Relaxed structures from a DFT study of Al(C2H5)2Cp adsorbed on Al/Cu-terminated η2-CuAl(001) (axes b < c < a)

They can include metastable forms and reference structures, such as a clean host or a free molecule. Learned potentials proposed many of the starting structures, and made any amorphous part.

A slab (Al73C9Cu66H15), relaxed in rev-vdW-DF2 with the first 96 atoms held:
163
Lattice="12.7364 0 0 -3.9308 11.6078 0 0 0 30" pbc="T T F"
Al 2.988 1.012 6
Al 9.356 1.012 6
Cu 0.957 2.48 6.026
Cu 7.325 2.48 6.026
Al 1.677 4.881 6
Al 8.045 4.881 6
Cu -0.354 6.35 6.026
Cu 6.015 6.35 6.026
Al 0.367 8.75 6
Al 6.735 8.75 6
Cu -1.664 10.219 6.026
Cu 4.704 10.219 6.026
Al 0.236 0.08 6.053
Al 6.604 0.08 6.053
Al -1.074 3.949 6.053
Al 5.294 3.949 6.053
Al -2.385 7.819 6.053
Al 3.984 7.819 6.053
Cu 3.058 3.192 7.314
Cu 9.426 3.192 7.314
Cu 1.748 7.061 7.314
Cu 8.116 7.061 7.314
Cu 0.438 10.931 7.314
Cu 6.806 10.931 7.314
Cu 5.284 1.789 7.399
Cu 11.652 1.789 7.399
Cu 3.973 5.659 7.399
Cu 10.341 5.659 7.399
Cu 2.663 9.528 7.399
Cu 9.031 9.528 7.399
Al 0.909 2.464 8.638
Al 7.277 2.464 8.638
Al -0.401 6.334 8.638
Al 5.967 6.334 8.638
Al -1.711 10.203 8.638
Al 4.657 10.203 8.638
Al 3.487 1.181 8.86
Al 9.855 1.181 8.86
Al 2.177 5.05 8.86
Al 8.545 5.05 8.86
Al 0.866 8.919 8.86
Al 7.235 8.919 8.86
Al 4.754 3.767 9.083
Al 11.123 3.767 9.083
Al 3.444 7.636 9.083
Al 9.812 7.636 9.083
Al 2.134 11.505 9.083
Al 8.502 11.505 9.083
Cu 1.69 0.572 10.321
Cu 8.059 0.572 10.321
Cu 0.38 4.442 10.321
Cu 6.748 4.442 10.321
Cu -0.93 8.311 10.321
Cu 5.438 8.311 10.321
Cu 2.605 3.039 10.406
Cu 8.974 3.039 10.406
Cu 1.295 6.908 10.406
Cu 7.663 6.908 10.406
Cu -0.015 10.777 10.406
Cu 6.353 10.777 10.406
Al 3.986 1.35 11.72
Al 10.354 1.35 11.72
Al 0.37 2.282 11.668
Al 6.738 2.282 11.668
Cu 4.707 3.75 11.694
Cu 11.075 3.75 11.694
Al 2.676 5.219 11.72
Al 9.044 5.219 11.72
Al -0.941 6.151 11.668
Al 5.427 6.151 11.668
Cu 3.397 7.62 11.694
Cu 9.765 7.62 11.694
Al 1.366 9.088 11.72
Al 7.734 9.088 11.72
Al -2.251 10.02 11.668
Al 4.117 10.02 11.668
Cu 2.086 11.489 11.694
Cu 8.455 11.489 11.694
Cu 1.75 0.593 12.982
Cu 8.119 0.593 12.982
Cu 0.44 4.462 12.982
Cu 6.808 4.462 12.982
Cu -0.87 8.331 12.982
Cu 5.498 8.331 12.982
Cu 2.666 3.059 13.067
Cu 9.034 3.059 13.067
Cu 1.355 6.928 13.067
Cu 7.723 6.928 13.067
Cu 0.045 10.798 13.067
Cu 6.413 10.798 13.067
Al 4.659 3.734 14.305
Al 11.028 3.734 14.305
Al 3.349 7.604 14.305
Al 9.717 7.604 14.305
Al 2.039 11.473 14.305
Al 8.407 11.473 14.305
Al 0.849 2.443 14.537
Al 7.21 2.43 14.535
Al -0.467 6.313 14.534
Al -1.773 10.176 14.543
Al 5.952 6.35 14.606
Al 4.636 10.181 14.611
Al 9.804 1.198 14.731
Al 2.133 5.036 14.711
Al 8.518 5.007 14.736
Al 3.426 1.163 14.783
Al 0.818 8.898 14.782
Al 7.19 8.912 14.76
Cu 4.106 5.737 15.994
Cu 11.813 1.829 16.068
Cu 5.427 1.877 16.097
Cu -0.099 4.282 16.149
Cu 6.3 4.301 16.081
Cu 10.497 5.732 16.072
Cu 2.847 9.521 16.12
Cu 9.18 9.58 16.07
Cu 1.228 0.41 16.175
Cu 7.596 0.396 16.156
Cu 4.973 8.147 16.167
Cu -1.394 8.157 16.185
Al 10.365 3.514 17.134
Al 8.968 7.371 17.15
Al 1.383 11.248 17.119
Al 7.676 11.213 17.143
Cu 9.69 1.138 17.217
Cu 2.027 4.993 17.164
Cu 8.389 4.993 17.219
Al 0.134 6.513 17.247
Cu 3.353 1.175 17.306
Al 1.377 2.625 17.275
Al 7.684 2.621 17.281
Al 4.104 3.638 17.338
Cu 0.762 8.857 17.301
Cu 7.028 8.853 17.278
Al -1.254 10.357 17.305
Al 6.25 6.37 17.572
Al 2.935 7.369 17.609
Al 4.964 10.361 17.575
H 3.31 10.498 19.195
C 5.692 5.921 19.501
C 4.634 4.886 19.621
C 3.541 6.962 19.611
Al 5.987 8.907 19.55
H 8.734 0.953 19.711
C 3.403 5.501 19.713
C 4.317 10.424 19.653
H 8.921 10.369 19.66
H 4.816 3.823 19.822
H 2.45 4.979 19.837
H 6.641 5.665 19.998
C 5.015 7.219 20.005
H 2.785 7.535 20.173
H 7.757 11.589 20.216
C 8.581 0.111 20.405
H 4.121 9.617 20.392
C 8.286 10.666 20.513
C 7.316 9.543 20.892
H 9.499 0.012 21
H 7.767 0.394 21.093
H 5.051 7.203 21.125
H 7.891 8.636 21.163
H 8.967 10.94 21.336
H 6.757 9.812 21.809

A slab (Al73C9Cu66H15), relaxed in rev-vdW-DF2 with the first 96 atoms held:
163
Lattice="12.7364 0 0 -3.9308 11.6078 0 0 0 30" pbc="T T F"
Al 2.988 1.012 6
Al 9.356 1.012 6
Cu 0.957 2.48 6.026
Cu 7.325 2.48 6.026
Al 1.677 4.881 6
Al 8.045 4.881 6
Cu -0.354 6.35 6.026
Cu 6.015 6.35 6.026
Al 0.367 8.75 6
Al 6.735 8.75 6
Cu -1.664 10.219 6.026
Cu 4.704 10.219 6.026
Al 0.236 0.08 6.053
Al 6.604 0.08 6.053
Al -1.074 3.949 6.053
Al 5.294 3.949 6.053
Al -2.385 7.819 6.053
Al 3.984 7.819 6.053
Cu 3.058 3.192 7.314
Cu 9.426 3.192 7.314
Cu 1.748 7.061 7.314
Cu 8.116 7.061 7.314
Cu 0.438 10.931 7.314
Cu 6.806 10.931 7.314
Cu 5.284 1.789 7.399
Cu 11.652 1.789 7.399
Cu 3.973 5.659 7.399
Cu 10.341 5.659 7.399
Cu 2.663 9.528 7.399
Cu 9.031 9.528 7.399
Al 0.909 2.464 8.638
Al 7.277 2.464 8.638
Al -0.401 6.334 8.638
Al 5.967 6.334 8.638
Al -1.711 10.203 8.638
Al 4.657 10.203 8.638
Al 3.487 1.181 8.86
Al 9.855 1.181 8.86
Al 2.177 5.05 8.86
Al 8.545 5.05 8.86
Al 0.866 8.919 8.86
Al 7.235 8.919 8.86
Al 4.754 3.767 9.083
Al 11.123 3.767 9.083
Al 3.444 7.636 9.083
Al 9.812 7.636 9.083
Al 2.134 11.505 9.083
Al 8.502 11.505 9.083
Cu 1.69 0.572 10.321
Cu 8.059 0.572 10.321
Cu 0.38 4.442 10.321
Cu 6.748 4.442 10.321
Cu -0.93 8.311 10.321
Cu 5.438 8.311 10.321
Cu 2.605 3.039 10.406
Cu 8.974 3.039 10.406
Cu 1.295 6.908 10.406
Cu 7.663 6.908 10.406
Cu -0.015 10.777 10.406
Cu 6.353 10.777 10.406
Al 3.986 1.35 11.72
Al 10.354 1.35 11.72
Al 0.37 2.282 11.668
Al 6.738 2.282 11.668
Cu 4.707 3.75 11.694
Cu 11.075 3.75 11.694
Al 2.676 5.219 11.72
Al 9.044 5.219 11.72
Al -0.941 6.151 11.668
Al 5.427 6.151 11.668
Cu 3.397 7.62 11.694
Cu 9.765 7.62 11.694
Al 1.366 9.088 11.72
Al 7.734 9.088 11.72
Al -2.251 10.02 11.668
Al 4.117 10.02 11.668
Cu 2.086 11.489 11.694
Cu 8.455 11.489 11.694
Cu 1.75 0.593 12.982
Cu 8.119 0.593 12.982
Cu 0.44 4.462 12.982
Cu 6.808 4.462 12.982
Cu -0.87 8.331 12.982
Cu 5.498 8.331 12.982
Cu 2.666 3.059 13.067
Cu 9.034 3.059 13.067
Cu 1.355 6.928 13.067
Cu 7.723 6.928 13.067
Cu 0.045 10.798 13.067
Cu 6.413 10.798 13.067
Al 4.659 3.734 14.305
Al 11.028 3.734 14.305
Al 3.349 7.604 14.305
Al 9.717 7.604 14.305
Al 2.039 11.473 14.305
Al 8.407 11.473 14.305
Al 7.215 2.439 14.547
Al 5.9 6.306 14.545
Al -1.789 10.194 14.525
Al 4.589 10.187 14.537
Al 0.849 2.461 14.553
Al -0.401 6.313 14.604
Al 2.146 5.008 14.748
Al 3.416 1.153 14.781
Al 9.79 1.158 14.778
Al 8.479 5.029 14.772
Al 0.814 8.925 14.763
Al 7.181 8.9 14.772
Cu 5.427 1.84 16.083
Cu 11.805 1.841 16.071
Cu 10.492 5.714 16.054
Cu 4.111 5.759 16.108
Cu -1.38 8.134 16.122
Cu 4.982 8.16 16.122
Cu 2.832 9.537 16.077
Cu 9.195 9.585 16.087
Cu 1.217 0.423 16.179
Cu 7.576 0.403 16.176
Cu -0.115 4.324 16.215
Cu 6.268 4.279 16.168
Al 3.959 3.528 17.12
Al 10.33 3.494 17.109
Al 9.032 7.366 17.104
Al 1.353 11.217 17.127
Cu 1.988 5.054 17.237
Al 7.738 11.247 17.161
Cu 3.318 1.129 17.299
Cu 9.688 1.121 17.29
Al 1.323 2.644 17.317
Al 7.682 2.599 17.332
Cu 8.38 4.988 17.286
Al 6.391 6.474 17.303
Cu 0.701 8.842 17.264
Cu 7.076 8.864 17.29
Al -1.289 10.328 17.305
Al 5.08 10.342 17.299
Al 2.755 7.409 17.494
Al -0.034 6.512 17.593
H 4.371 7.754 18.924
H -1.549 5.347 19.299
Al 1.555 8.736 19.511
C 3.48 7.684 19.587
C -1.05 6.241 19.677
H 3.382 5.509 19.836
H 9.994 7.73 19.782
H 2.665 11.003 19.917
C -1.721 7.459 20.051
H 0.954 5.443 20.247
H 3.699 8.571 20.22
C 0.237 6.261 20.263
C 3.615 6.407 20.431
H 0.965 11.079 20.375
C 1.875 10.458 20.472
H 4.641 6.29 20.815
C -0.854 8.227 20.8
C 0.412 7.524 20.905
H -1.06 9.213 21.214
H 2.942 6.409 21.301
H 1.137 7.688 21.71
C 2.274 10.351 21.952
H 3.178 9.734 22.096
H 2.492 11.336 22.397
H 1.474 9.898 22.558

A slab (Al73C9Cu66H15), relaxed in rev-vdW-DF2 with the first 96 atoms held:
163
Lattice="12.7364 0 0 -3.9308 11.6078 0 0 0 30" pbc="T T F"
Al 2.988 1.012 6
Al 9.356 1.012 6
Cu 0.957 2.48 6.026
Cu 7.325 2.48 6.026
Al 1.677 4.881 6
Al 8.045 4.881 6
Cu -0.354 6.35 6.026
Cu 6.015 6.35 6.026
Al 0.367 8.75 6
Al 6.735 8.75 6
Cu -1.664 10.219 6.026
Cu 4.704 10.219 6.026
Al 0.236 0.08 6.053
Al 6.604 0.08 6.053
Al -1.074 3.949 6.053
Al 5.294 3.949 6.053
Al -2.385 7.819 6.053
Al 3.984 7.819 6.053
Cu 3.058 3.192 7.314
Cu 9.426 3.192 7.314
Cu 1.748 7.061 7.314
Cu 8.116 7.061 7.314
Cu 0.438 10.931 7.314
Cu 6.806 10.931 7.314
Cu 5.284 1.789 7.399
Cu 11.652 1.789 7.399
Cu 3.973 5.659 7.399
Cu 10.341 5.659 7.399
Cu 2.663 9.528 7.399
Cu 9.031 9.528 7.399
Al 0.909 2.464 8.638
Al 7.277 2.464 8.638
Al -0.401 6.334 8.638
Al 5.967 6.334 8.638
Al -1.711 10.203 8.638
Al 4.657 10.203 8.638
Al 3.487 1.181 8.86
Al 9.855 1.181 8.86
Al 2.177 5.05 8.86
Al 8.545 5.05 8.86
Al 0.866 8.919 8.86
Al 7.235 8.919 8.86
Al 4.754 3.767 9.083
Al 11.123 3.767 9.083
Al 3.444 7.636 9.083
Al 9.812 7.636 9.083
Al 2.134 11.505 9.083
Al 8.502 11.505 9.083
Cu 1.69 0.572 10.321
Cu 8.059 0.572 10.321
Cu 0.38 4.442 10.321
Cu 6.748 4.442 10.321
Cu -0.93 8.311 10.321
Cu 5.438 8.311 10.321
Cu 2.605 3.039 10.406
Cu 8.974 3.039 10.406
Cu 1.295 6.908 10.406
Cu 7.663 6.908 10.406
Cu -0.015 10.777 10.406
Cu 6.353 10.777 10.406
Al 3.986 1.35 11.72
Al 10.354 1.35 11.72
Al 0.37 2.282 11.668
Al 6.738 2.282 11.668
Cu 4.707 3.75 11.694
Cu 11.075 3.75 11.694
Al 2.676 5.219 11.72
Al 9.044 5.219 11.72
Al -0.941 6.151 11.668
Al 5.427 6.151 11.668
Cu 3.397 7.62 11.694
Cu 9.765 7.62 11.694
Al 1.366 9.088 11.72
Al 7.734 9.088 11.72
Al -2.251 10.02 11.668
Al 4.117 10.02 11.668
Cu 2.086 11.489 11.694
Cu 8.455 11.489 11.694
Cu 1.75 0.593 12.982
Cu 8.119 0.593 12.982
Cu 0.44 4.462 12.982
Cu 6.808 4.462 12.982
Cu -0.87 8.331 12.982
Cu 5.498 8.331 12.982
Cu 2.666 3.059 13.067
Cu 9.034 3.059 13.067
Cu 1.355 6.928 13.067
Cu 7.723 6.928 13.067
Cu 0.045 10.798 13.067
Cu 6.413 10.798 13.067
Al 4.659 3.734 14.305
Al 11.028 3.734 14.305
Al 3.349 7.604 14.305
Al 9.717 7.604 14.305
Al 2.039 11.473 14.305
Al 8.407 11.473 14.305
Al 0.844 2.439 14.55
Al -0.458 6.317 14.528
Al -1.798 10.17 14.547
Al 7.295 2.45 14.635
Al 8.568 5.053 14.618
Al 5.986 6.362 14.643
Al 4.594 10.18 14.555
Al 9.807 1.121 14.777
Al 3.429 1.156 14.76
Al 2.122 5.027 14.754
Al 0.804 8.905 14.771
Al 7.184 8.943 14.756
Cu 5.423 1.867 16.049
Cu 6.297 4.295 16.047
Cu 4.128 5.686 16.038
Cu 10.519 5.757 16.043
Cu 11.792 1.84 16.096
Cu 9.195 9.511 16.146
Cu 2.819 9.585 16.066
Cu 1.207 0.41 16.175
Cu 7.559 0.459 16.242
Cu -0.094 4.271 16.162
Cu -1.408 8.146 16.195
Cu 4.962 8.102 16.217
Cu 8.371 5.052 17.001
Al 10.252 3.515 17.086
Al 2.699 7.369 17.149
Al 7.695 11.203 17.118
Cu 7.071 8.759 17.239
Al 1.385 11.266 17.156
Cu 3.344 1.153 17.262
Cu 9.649 1.151 17.293
Al 1.4 2.631 17.294
Cu 2.042 4.989 17.258
Al 0.044 6.468 17.284
Cu 0.724 8.871 17.276
Al 5.076 10.327 17.315
Al -1.267 10.368 17.289
Al 4.155 3.57 17.375
Al 7.505 2.695 17.647
Al 6.292 6.333 17.643
Al 9.14 7.35 17.575
Al 9.033 5.208 19.326
C 6.787 3.208 19.544
C 5.967 5.529 19.537
C 5.303 3.26 19.583
C 4.845 4.559 19.584
H 4.667 2.381 19.717
H -1.234 4.332 19.668
H 3.798 4.844 19.714
C 9.444 7.422 19.726
H 8.813 8.331 19.654
H -1.483 8.637 19.688
H 10.037 2.239 20.003
C 7.199 4.666 19.962
H 7.192 2.433 20.215
H 5.792 6.399 20.192
H -1.18 6.968 20.156
C 10.577 4.357 20.274
C -1.902 7.794 20.256
H 8.876 6.901 20.536
C 10.267 2.951 20.815
H 7.239 4.675 21.078
H 10.821 5.025 21.123
H -1.927 8.086 21.319
H 11.115 2.529 21.379
H 9.397 2.959 21.491

A slab (Al73C9Cu66H15), relaxed in rev-vdW-DF2 with the first 96 atoms held:
163
Lattice="12.7364 0 0 -3.9308 11.6078 0 0 0 30" pbc="T T F"
Al 2.988 1.012 6
Al 9.356 1.012 6
Cu 0.957 2.48 6.026
Cu 7.325 2.48 6.026
Al 1.677 4.881 6
Al 8.045 4.881 6
Cu -0.354 6.35 6.026
Cu 6.015 6.35 6.026
Al 0.367 8.75 6
Al 6.735 8.75 6
Cu -1.664 10.219 6.026
Cu 4.704 10.219 6.026
Al 0.236 0.08 6.053
Al 6.604 0.08 6.053
Al -1.074 3.949 6.053
Al 5.294 3.949 6.053
Al -2.385 7.819 6.053
Al 3.984 7.819 6.053
Cu 3.058 3.192 7.314
Cu 9.426 3.192 7.314
Cu 1.748 7.061 7.314
Cu 8.116 7.061 7.314
Cu 0.438 10.931 7.314
Cu 6.806 10.931 7.314
Cu 5.284 1.789 7.399
Cu 11.652 1.789 7.399
Cu 3.973 5.659 7.399
Cu 10.341 5.659 7.399
Cu 2.663 9.528 7.399
Cu 9.031 9.528 7.399
Al 0.909 2.464 8.638
Al 7.277 2.464 8.638
Al -0.401 6.334 8.638
Al 5.967 6.334 8.638
Al -1.711 10.203 8.638
Al 4.657 10.203 8.638
Al 3.487 1.181 8.86
Al 9.855 1.181 8.86
Al 2.177 5.05 8.86
Al 8.545 5.05 8.86
Al 0.866 8.919 8.86
Al 7.235 8.919 8.86
Al 4.754 3.767 9.083
Al 11.123 3.767 9.083
Al 3.444 7.636 9.083
Al 9.812 7.636 9.083
Al 2.134 11.505 9.083
Al 8.502 11.505 9.083
Cu 1.69 0.572 10.321
Cu 8.059 0.572 10.321
Cu 0.38 4.442 10.321
Cu 6.748 4.442 10.321
Cu -0.93 8.311 10.321
Cu 5.438 8.311 10.321
Cu 2.605 3.039 10.406
Cu 8.974 3.039 10.406
Cu 1.295 6.908 10.406
Cu 7.663 6.908 10.406
Cu -0.015 10.777 10.406
Cu 6.353 10.777 10.406
Al 3.986 1.35 11.72
Al 10.354 1.35 11.72
Al 0.37 2.282 11.668
Al 6.738 2.282 11.668
Cu 4.707 3.75 11.694
Cu 11.075 3.75 11.694
Al 2.676 5.219 11.72
Al 9.044 5.219 11.72
Al -0.941 6.151 11.668
Al 5.427 6.151 11.668
Cu 3.397 7.62 11.694
Cu 9.765 7.62 11.694
Al 1.366 9.088 11.72
Al 7.734 9.088 11.72
Al -2.251 10.02 11.668
Al 4.117 10.02 11.668
Cu 2.086 11.489 11.694
Cu 8.455 11.489 11.694
Cu 1.75 0.593 12.982
Cu 8.119 0.593 12.982
Cu 0.44 4.462 12.982
Cu 6.808 4.462 12.982
Cu -0.87 8.331 12.982
Cu 5.498 8.331 12.982
Cu 2.666 3.059 13.067
Cu 9.034 3.059 13.067
Cu 1.355 6.928 13.067
Cu 7.723 6.928 13.067
Cu 0.045 10.798 13.067
Cu 6.413 10.798 13.067
Al 4.659 3.734 14.305
Al 11.028 3.734 14.305
Al 3.349 7.604 14.305
Al 9.717 7.604 14.305
Al 2.039 11.473 14.305
Al 8.407 11.473 14.305
Al 7.204 2.443 14.54
Al -0.467 6.29 14.524
Al 4.592 10.172 14.535
Al 0.861 2.429 14.553
Al 5.906 6.312 14.551
Al -1.724 10.217 14.604
Al 3.436 1.196 14.748
Al 9.795 1.162 14.773
Al 2.104 5.029 14.78
Al 8.488 5.025 14.776
Al 0.828 8.881 14.768
Al 7.166 8.902 14.771
Cu 7.605 0.414 16.119
Cu 5.454 1.79 16.105
Cu 11.807 1.839 16.071
Cu 4.12 5.702 16.084
Cu 10.507 5.712 16.085
Cu -1.392 8.177 16.12
Cu 2.803 9.623 16.076
Cu 9.185 9.572 16.054
Cu 1.227 0.363 16.213
Cu -0.085 4.27 16.18
Cu 6.272 4.276 16.169
Cu 4.952 8.146 16.176
Al 3.982 3.468 17.124
Al 2.65 7.389 17.12
Al 9.027 7.371 17.102
Al 7.715 11.236 17.115
Cu 3.342 1.062 17.238
Al 10.363 3.505 17.158
Cu 9.692 1.128 17.292
Al 1.349 2.571 17.315
Al 7.709 2.613 17.295
Cu 2.012 4.986 17.295
Cu 8.384 4.998 17.287
Al 0.007 6.487 17.305
Al 6.372 6.467 17.334
Cu 0.69 8.871 17.275
Cu 7.068 8.857 17.284
Al 5.076 10.344 17.296
Al 1.44 11.255 17.492
Al -1.311 10.282 17.589
H 6.822 0.406 18.88
H -3.193 10.375 19.303
Al 1.325 9.469 19.522
C 2.205 11.479 19.577
H 9.936 7.729 19.735
C -2.27 9.921 19.669
H 4.704 1.496 19.912
H 3.614 8.415 19.894
C -2.12 8.533 20.019
H 2.046 6.343 20.083
H 2.98 10.936 20.155
H 2.828 0.109 20.287
C -1.215 10.635 20.284
C 5.47 0.93 20.468
C 2.696 8.401 20.517
H 6.21 1.658 20.84
C -0.975 8.389 20.772
C 2.376 6.962 20.936
C -0.348 9.693 20.911
H -0.584 7.456 21.171
H 4.981 0.49 21.349
H 3.251 6.455 21.377
H 2.963 8.994 21.414
H 1.574 6.928 21.69
H 0.33 9.959 21.73
